Computed values

crystal  symmetry  method  result
monoclinic TlZrH2Cl8  C2/m  r2SCAN+rVV10  N(E_F) with SOC 0.13 per eV per atom
monoclinic RbLiZrSe3 (rubidium lithium zirconium selenide)  P21/m  r2SCAN+rVV10  m_h* along [101] 0.45 m0; effective mass of holes in the b direction 0.92 m0; hole mass 4° off [10−1] 31 m0
tetragonal SrMgPd5P2 (strontium magnesium palladium phosphide)  P4/mmm  r2SCAN meta-GGA  EFG tensor eigenvalue V_zz for Sr -2.84 ×10²¹ V/m²; EFG asymmetry parameter η at the Sr site 0.00; absolute value of eQV_zz/h at the strontium nucleus 20.9 MHz; frequency of the uppermost Sr NQR line 3.49 MHz; EFG tensor eigenvalue V_zz for Mg 0.14 ×10²¹ V/m²; EFG asymmetry parameter η at the Mg site 0.00
triclinic BaAg2GeTe3Se  P1  r2SCAN+rVV10  elastic stiffness constant C24 -4.5 GPa; elastic stiffness constant C25 4.0 GPa; elastic stiffness constant C26 -4.8 GPa; elastic stiffness constant C34 -7.3 GPa; elastic stiffness constant C35 8.9 GPa; elastic stiffness constant C36 -1.5 GPa